Simulation summary

crystal; space group; theory; result
rhombohedral AgPt2Sc4; R-3m; r²SCAN; "mean Bader basin volume V_Bader of Sc 11.8 Å3; mean Bader basin volume V_Bader of Pt 35.3 Å3; mean Bader basin volume V_Bader of Ag 22.1 Å3"
monoclinic Sn2ZrCu2S5; C2/m; r²SCAN; "mean Bader basin volume V_Bader of Cu 12.6 Å3; mean Bader basin volume V_Bader of Zr 12.7 Å3; mean Bader basin volume V_Bader of Sn 22.6 Å3; mean Bader basin volume V_Bader of S 24.6 Å3"
tetragonal TaBa2O4; I4/mmm; r²SCAN; "mean Bader basin volume V_Bader of Ba 23.9 Å3; mean Bader basin volume V_Bader of Ta 9.8 Å3; mean Bader basin volume V_Bader of O 13.6 Å3"
tetragonal IrFe4; I4/m; r²SCAN; "mean Bader basin volume V_Bader of Fe 11.1 Å3; mean Bader basin volume V_Bader of Ir 18.1 Å3"
monoclinic C10H8Cl2Cu2N2; P21/c; r2SCAN+rVV10; "mean Bader basin volume V_Bader of N 13.0 Å3; mean Bader basin volume V_Bader of H 6.2 Å3; mean Bader basin volume V_Bader of Cu 13.8 Å3; mean Bader basin volume V_Bader of C 10.1 Å3; mean Bader basin volume V_Bader of Cl 27.3 Å3"
RaGdFe2O5; P4/mmm; r2SCAN+U; "mean Bader basin volume V_Bader of Ra 24.0 Å3; mean Bader basin volume V_Bader of Gd 13.9 Å3; mean Bader basin volume V_Bader of Fe 9.5 Å3; mean Bader basin volume V_Bader of O 12.6 Å3"
Gd4PdGa12; Im-3m; r²SCAN; "mean Bader basin volume V_Bader of Gd 17.6 Å3; mean Bader basin volume V_Bader of Pd 20.9 Å3; mean Bader basin volume V_Bader of Ga 19.0 Å3"
Zr2MnAl3; P63/mmc; r²SCAN; "mean Bader basin volume V_Bader of Zr 17.1 Å3; mean Bader basin volume V_Bader of Mn 19.1 Å3; mean Bader basin volume V_Bader of Al 17.3 Å3"